DFT results

At the LAK level, a Pb$_{3}$S$_{2}$Se(100) slab (space group #71) (6.3 Å film) (remark: doubtful: it includes the strain energy of another functional's geometry) shows an E$_{surf}$ of 0.62 J/m^2.
According to MACE-MPA-0 (machine-learned potential), a stannite Cu$_{2}$FeSnS$_{4}$(100) slab (5.4 Å film) (remark: not the ground state) has an E$_{surf}$ of 0.58 J/m^2.
At the r2SCAN+D3(BJ) level, the (001) surface of MoAl2 (space group Cmcm) (11.0 Å film) shows an E$_{surf}$ of 2.75 J/m^2.
At the PET-OMat-S (machine-learned potential) level, the (10-10) surface of Pb3Se2Te (space group P-3m1) (11.4 Å film) shows an E$_{surf}$ of 0.33 J/m^2.
At the r2SCAN level, a NbWGe$_{2}$Si$_{2}$(100) slab (space group #12) (8.1 Å film) shows an E$_{surf}$ of 1.71 J/m^2.
According to BEEF-vdW, the (110) surface of TiTa2NbC4 (space group P4mm) (6.6 Å film) (remark: doubtful: it includes the strain energy of another functional's geometry) has an E$_{surf}$ of 1.61 J/m^2.
According to r2SCAN, a RhSn$_{4}$(110) slab (space group #142) (6.6 Å film) has an E$_{surf}$ of 0.71 J/m^2.
At the r2SCAN level, the (10-10) surface of MgAu4CuAl2 (space group R-3m) (5.1 Å film) (remark: doubtful: the cells may differ in a second way, such as a distortion that only some of them made, so their differences needn't come from the stated change) shows an E$_{surf}$ of 0.79 J/m^2.
At the r2SCAN level, a Ga$_{2}$AsSb(100) slab (space group #31) (10.4 Å film) shows an E$_{surf}$ of 0.59 J/m^2.
At the HISS+SOC level, a Ba$_{2}$MgAsSb(100) slab (space group #36) (9.5 Å film) (remark: doubtful: it includes the strain energy of another functional's geometry) shows an E$_{surf}$ of 0.71 J/m^2.
At the PBEsol level, a SrCa$_{2}$Ga$_{2}$(100) slab (space group #139) (14.5 Å film) shows an E$_{surf}$ of 0.58 J/m^2.
According to PBEsol, an InSb(101) slab (space group #136) (12.0 Å film) has an E$_{surf}$ of 0.39 J/m^2.
At the HSE12s level, the (101) surface of Ti4CrGe3 (space group I4/mcm) (4.4 Å film) (remark: doubtful: it includes the strain energy of another functional's geometry) shows an E$_{surf}$ of 1.99 J/m^2.
According to HSE06, a Pd$_{4}$CuIn(100) slab (space group #12) (12.5 Å film) (remark: doubtful: it includes the strain energy of another functional's geometry) has an E$_{surf}$ of 1.39 J/m^2.
At the SevenNet-l3i5 (machine-learned potential) level, a SrAu$_{2}$SnS$_{4}$(100) slab (space group #23) (16.2 Å film) shows an E$_{surf}$ of 0.24 J/m^2.
According to PBEsol, the (10-10) surface of Ti6CoS2 (space group P-62m) (5.8 Å film) has an E$_{surf}$ of 1.72 J/m^2.
According to PBEsol, a Cu$_{2}$GeSe$_{3}$(010) slab (space group #36) (10.1 Å film) has an E$_{surf}$ of 0.30 J/m^2.
According to MACE-MPA-0 (machine-learned potential), the (10-10) surface of PdNiF6 (space group R-3) (4.3 Å film) has an E$_{surf}$ of 0.53 J/m^2.
According to HSEsol+SOC, a CsPtF$_{6}$(11-20) slab (space group #166) (4.0 Å film) (remark: doubtful: it includes the strain energy of another functional's geometry) has an E$_{surf}$ of 0.08 J/m^2.
According to r2SCAN, the (110) surface of TaCu2Zn3 (space group P4/mmm) (6.0 Å film) has an E$_{surf}$ of 1.81 J/m^2.
At the EAM (force field) level, a Co$_{2}$Pd$_{2}$Ni(110) slab (space group #107) (7.4 Å film) shows an E$_{surf}$ of 1.77 J/m^2.
According to PBEsol, a V$_{2}$In(100) slab (space group #139) (7.9 Å film) has an E$_{surf}$ of 2.33 J/m^2.
According to HSE06, the (100) surface of BaAg2BiAs (space group P4/nmm) (4.7 Å film) (remark: doubtful: it includes the strain energy of another functional's geometry) has an E$_{surf}$ of 0.57 J/m^2.
According to r2SCAN, a Sr$_{2}$MgBi$_{2}$(100) slab (space group #36) (9.7 Å film) has an E$_{surf}$ of 0.73 J/m^2.
At the LDA level, a TiAu$_{4}$(100) slab (space group #87) (9.7 Å film) (remark: doubtful: it includes the strain energy of another functional's geometry) shows an E$_{surf}$ of 2.05 J/m^2.
At the optPBE-vdW level, an Ir$_{4}$Al(110) slab (space group #87) (8.5 Å film) shows an E$_{surf}$ of 2.83 J/m^2.
At the rev-vdW-DF2 level, a BaAuSbSe$_{3}$(010) slab (space group #11) (8.1 Å film) (remark: doubtful: it includes the strain energy of another functional's geometry) shows an E$_{surf}$ of 0.32 J/m^2.
According to PBEsol, a CaYPt$_{4}$Sn$_{2}$(11-20) slab (space group #187) (11.3 Å film) has an E$_{surf}$ of 1.24 J/m^2.
At the PBEsol level, the (101) surface of YNi2Zn4 (space group I4/mmm) (11.7 Å film) shows an E$_{surf}$ of 1.71 J/m^2.
According to PBEsol, a Ti$_{3}$Mo$_{3}$Al$_{2}$(10-10) slab (space group #155) (4.1 Å film) has an E$_{surf}$ of 2.27 J/m^2.
According to r2SCAN+D3(BJ)-ATM, a Pd$_{2}$TeSe$_{6}$(11-20) slab (space group #162) (13.4 Å film) (remark: doubtful: it includes the strain energy of another functional's geometry) has an E$_{surf}$ of 0.45 J/m^2.
At the SG4 level, a LaNbSi$_{3}$(11-20) slab (space group #194) (12.4 Å film) (remark: doubtful: it includes the strain energy of another functional's geometry) shows an E$_{surf}$ of 1.85 J/m^2.